First-principles data

B2GP-PLYP-D3(BJ)//ωB97X-D3(BJ) predicts that the RuF(CO)2 + F⁺ + 2e⁻ channel in the electron ionization of gas-phase RuF2(CO)2 (remark: not checked against measurements; a ground state's spin is unsure) has an E_th (thermochemical, 0 K) of 20.54 eV.
ωB97M-V//ωB97X-D3(BJ) predicts that the reaction AsHF(g) + e⁻ → AsF⁺(g) + H(g) + 2e⁻ (remark: not checked against measurements) has an E_th (thermochemical, 0 K) of 12.02 eV.
r²SCAN-D4//ωB97X-D3(BJ) predicts that the dissociative (e,2e) ionization of gas-phase NbF5(CO) to CO⁺ and neutral NbF5 (remark: not checked against measurements) has an E_th (thermochemical, 0 K) of 14.17 eV.
r²SCAN-D4//ωB97X-D3(BJ) gives the gas-phase ion-pair formation e⁻ + Zr(MeCp)2Me(OMe) → Zr(MeCp)2Me⁺ + OCH3⁻ + e⁻ (remark: not checked against measurements) an E_th (thermochemical, 0 K) of 8.39 eV.
ωB97M-V//ωB97X-D3(BJ) predicts that the reaction WSF(g) + e⁻ → WS⁺(g) + F(g) + 2e⁻ (remark: not checked against measurements) has an E_th (thermochemical, 0 K) of 13.59 eV.
ωB97M-V//ωB97X-D3(BJ) predicts that the gas-phase dissociative ionization e⁻ + InH2(NH2) → InH(NH2) + H⁺ + 2 e⁻ (remark: not checked against measurements) has an E_th (thermochemical, 0 K) of 16.55 eV.
ωB97M-V//ωB97X-D3(BJ) gives the gas-phase ion-pair formation e⁻ + NiCl2(cod) → NiCl(cod)⁺ + Cl⁻ + e⁻ (cod: 1,5-cyclooctadiene) (remark: not checked against measurements; a ground state's spin is unsure) an E_th (thermochemical, 0 K) of 6.53 eV.
PBE0-D3(BJ)//ωB97X-D3(BJ) predicts that the appearance of Rh⁺ from gas-phase RhO under electron impact (co-products: O + 2 e⁻) (remark: not checked against measurements; an atom's spin-orbit lowering may be too small) has an E_th (thermochemical, 0 K) of 11.49 eV.
CCSD(T)//ωB97X-D3(BJ) gives the gas-phase dissociative ionization e⁻ + SiHFI → SiHI + F⁺ + 2 e⁻ (remark: not checked against measurements) an E_th (thermochemical, 0 K) of 22.34 eV.
ωB97M-V//ωB97X-D3(BJ) predicts that the gas-phase dissociative electron attachment e⁻ + SiMe2(nBu) → SiMe(nBu) + CH3⁻ (remark: not checked against measurements) has an E_th (thermochemical, 0 K) of 2.54 eV.
B2GP-PLYP-D3(BJ)//ωB97X-D3(BJ) gives the dipolar dissociation (DD) channel e⁻ + SiHI → H⁻ + [SiI]⁺ + e⁻ (gas phase) (remark: not checked against measurements) an E_th (thermochemical, 0 K) of 9.59 eV.
B2GP-PLYP-D3(BJ)//ωB97X-D3(BJ) predicts that the gas-phase dissociative ionization e⁻ + i-C4H10 → iPr + CH3⁺ + 2 e⁻ (parent molecule: isobutane) (remark: this method's mean absolute error is over its lab check's limit) has an E_th (thermochemical, 0 K) of 13.35 eV.
ωB97M-V//ωB97X-D3(BJ) predicts that the gas-phase dissociative ionization e⁻ + Rh(allyl)(CO) → Rh(CO) + allyl⁺ + 2 e⁻ (remark: not checked against measurements; unsure, as CCSD(T) disagrees) has an E_th (thermochemical, 0 K) of 10.72 eV.
r²SCAN-D4//ωB97X-D3(BJ) predicts that the gas-phase ion-pair formation e⁻ + Si(OH)3 → Si(OH)2⁺ + OH⁻ + e⁻ (remark: not checked against measurements) has an E_th (thermochemical, 0 K) of 10.77 eV.
PBE0-D3(BJ)//ωB97X-D3(BJ) predicts that the gas-phase dissociative electron attachment e⁻ + TiCl(NH2)2 → TiCl(NH2)⁻ + NH2 (remark: not checked against measurements) has an E_th (thermochemical, 0 K) of 3.26 eV.
B2GP-PLYP-D3(BJ)//ωB97X-D3(BJ) gives the gas-phase dissociative ionization e⁻ + PdH2 → PdH + H⁺ + 2 e⁻ (remark: not checked against measurements; a species has a lower, rearranged form) an E_th (thermochemical, 0 K) of 14.63 eV.
ωB97M-V//ωB97X-D3(BJ) gives the gas-phase dissociative electron attachment e⁻ + TiCl(NMe2) → Ti(NMe2) + Cl⁻ (remark: not checked against measurements; a ground state's spin is unsure) an E_th (thermochemical, 0 K) of 1.56 eV.
r²SCAN-D4//ωB97X-D3(BJ) gives the gas-phase dissociative ionization e⁻ + InMe2(SiCl3) → InMe2 + SiCl3⁺ + 2 e⁻ (remark: not checked against measurements) an E_th (thermochemical, 0 K) of 10.54 eV.
CCSD(T)//ωB97X-D3(BJ) predicts that the gas-phase ion-pair formation e⁻ + AsH2(NMe2) → AsH2⁻ + NMe2⁺ + e⁻ (remark: not checked against measurements; a ground state's spin is unsure; the ion is taken intact, though it has a lower isomer) has an E_th (thermochemical, 0 K) of 10.02 eV.
ωB97M-V//ωB97X-D3(BJ) gives the gas-phase dissociative electron attachment e⁻ + TaMe5 → TaMe4⁻ + CH3 (remark: not checked against measurements) an E_th (thermochemical, 0 K) of 2.17 eV.
CCSD(T)//ωB97X-D3(BJ) gives the gas-phase dissociative electron attachment e⁻ + SiMe2I → SiMeI + CH3⁻ (remark: not checked against measurements) an E_th (thermochemical, 0 K) of 2.31 eV.
r²SCAN-D4//ωB97X-D3(BJ) gives the gas-phase dissociative ionization e⁻ + SiHFCl2 → SiHFCl⁺ + Cl + 2 e⁻ (remark: not checked against measurements) an E_th (thermochemical, 0 K) of 12.94 eV.
r²SCAN-D4//ωB97X-D3(BJ) gives the gas-phase dissociative ionization e⁻ + MoHF4 → MoF4 + H⁺ + 2 e⁻ (remark: not checked against measurements) an E_th (thermochemical, 0 K) of 15.54 eV.
B2GP-PLYP-D3(BJ)//ωB97X-D3(BJ) predicts that the gas-phase dissociative ionization e⁻ + SiF2(NEt2) → SiF(NEt2)⁺ + F + 2 e⁻ (remark: not checked against measurements) has an E_th (thermochemical, 0 K) of 13.05 eV.
B2GP-PLYP-D3(BJ)//ωB97X-D3(BJ) gives the gas-phase dissociative electron attachment e⁻ + SiH3(OAc) → SiH2(OAc)⁻ + H (remark: not checked against measurements) an E_th (thermochemical, 0 K) of 2.31 eV.
PBE0-D3(BJ)//ωB97X-D3(BJ) predicts that the gas-phase dissociative ionization e⁻ + GeMeI2 → GeI2 + CH3⁺ + 2 e⁻ (remark: not checked against measurements) has an E_th (thermochemical, 0 K) of 11.46 eV.
B2GP-PLYP-D3(BJ)//ωB97X-D3(BJ) gives gas-phase dissociative attachment (e + SiCl2(NH2) → NH2⁻ + SiCl2) (remark: not checked against measurements) an E_th (thermochemical, 0 K) of 2.13 eV.
r²SCAN-D4//ωB97X-D3(BJ) predicts that the dipolar dissociation (DD) channel e⁻ + AlHBr2 → H⁻ + [AlBr2]⁺ + e⁻ (gas phase) (remark: not checked against measurements) has an E_th (thermochemical, 0 K) of 10.31 eV.
CCSD(T)//ωB97X-D3(BJ) predicts that electron-attachment-induced NH3 loss from gas-phase AuCl(NH3) giving AuCl⁻ (remark: not checked against measurements) has an E_th (thermochemical, 0 K) of -0.15 eV.
ωB97M-V//ωB97X-D3(BJ) predicts that the gas-phase ion-pair formation e⁻ + IrOBr3 → IrOBr2⁺ + Br⁻ + e⁻ (remark: not checked against measurements) has an E_th (thermochemical, 0 K) of 7.85 eV.
B2GP-PLYP-D3(BJ)//ωB97X-D3(BJ) predicts that the I-loss channel forming VI⁻ in DEA to gaseous VI2 (remark: not checked against measurements; a ground state's spin is unsure) has an E_th (thermochemical, 0 K) of 2.14 eV.
B2GP-PLYP-D3(BJ)//ωB97X-D3(BJ) gives the SO2 + H⁺ + 2e⁻ channel in the electron ionization of gas-phase HSO2 (remark: not checked against measurements) an E_th (thermochemical, 0 K) of 14.28 eV.